Computed values

| formula | space group | case | functional | conduction band minimum below the vacuum level [eV] |
|---|---|---|---|---|
| Ga3Al2N2Sb3 | Cm | (010) surface, 3.8 Å film | hybrid DFT (HSE06) | 3.34 |